Simulation summary

Task: estimate the HSE result for a nanosheet of Br1 Cl5 Mg3 (remark: doubtful: it includes the strain energy of another functional's geometry).
Answer: E<sub>mix</sub> (reference: MgCl<sub>2</sub> and MgBr<sub>2</sub> sheets of the same type) 2.360 meV atom⁻¹